First-principles data

Formula  Theory  Remark  Result
one Si atom on free-standing monolayer h-BN with a six-atom hole (one ring) whose 6 rim atoms each carry one H  r2SCAN+rVV10  not checked against measurements; roughly relaxed, and needn't be a minimum or a saddle  energy at the narrowest point of the widest pore, relative to the free atom 0.48 eV
one Si atom on free-standing graphene with a four-atom hole (one C and its three neighbours)  rev-vdW-DF2 on r2SCAN+rVV10 geometries  r2SCAN+rVV10 missed the one such barrier measured; bonds of the sheet break open; partly strain, at r2SCAN+rVV10's lattice constant  TS energy for crossing the sheet (free-atom reference) -3.01 eV; saddle-point energy for passage through the sheet, relative to the pristine-sheet adatom -2.32 eV